According to r²SCAN, an O atom (bonded to 4 In at 2.12 to 2.56 Å) in amorphous mixed oxide of indium, gallium and zinc in the atomic proportions 10:1:1 (defect-free, melt-quenched sample 3) (remark: such values missed their lab check; a learned potential made the glass; the sign means little, as η is near 1) has a quadrupole coupling C_Q of ¹⁷O of -3.47 MHz and a field-gradient asymmetry η of 0.98.

At the LAK on r²SCAN geometries level, an O atom (bonded to 1 In, 1 Ga and 2 Zn; 2.74 Å from the defect) at interstitial H (charge -1; as H on metal; nearest metals In at 1.9 Å, In at 1.9 Å, Ga at 2.7 Å, Zn at 3.0 Å and Zn at 3.0 Å) in amorphous mixed oxide of indium, gallium and zinc in the atomic proportions 3:1:1 (remark: such values missed their lab check; a learned potential made the glass; usually not the lowest form at this charge; includes a lasting rearrangement of the glass) shows a quadrupole coupling C_Q of ¹⁷O of -2.28 MHz.